Calculated properties

Q: What does PBEsol on rescaled r2SCAN geometries give for a free-standing 0.74 nm diameter [10-10] nanowire of Ni2Al3 (P-3m1) (22 atoms per repeat, as Al14Ni8) (remark: this method missed its lab check on elements' work functions; partly reconstructed from the ideal cut; a lower structure may have been missed; counted from a Fermi level inside its gap)?
A: The work function is 4.34 eV.

Q: What does rev-vdW-DF2//r2SCAN+rVV10 give for Cl-adsorbed RuAl(110) (θ = 16.0 Cl/nm², initially adsorbate-free surface) (1.00 nm² surface cell) (remark: a rebuilt layer, which a real surface needn't reach; r2SCAN+rVV10 missed its lab check on level shifts; r2SCAN+rVV10's magnetism here may be an artefact)?
A: The work function is 6.07 eV and the change in work function from the unmodified surface is 1.14 eV.